## MoLiO2 (space group P-1), temperature: 900, bands: hse06, carriers: electrons, doping: 19
AMSET without the carriers' screening of phonons (r2SCAN's bands fitted to HSE06's, with spin-orbit coupling) results
n-type Seebeck coefficient S (10¹⁹ cm⁻³, 900 K, AMSET): -588 μV/K
(S²σ)_max (n-type, T = 900 K, AMSET): 12.8 μW/(cm K²)
maximum n-type power factor along the best axis at 900 K (AMSET): 29.7 μW/(cm K²)
n-type power factor anisotropy at 900 K (AMSET, best-axis peak over worst-axis value at the same doping): 99.1
maximum n-type thermoelectric figure of merit at 900 K for an assumed κL: 0.86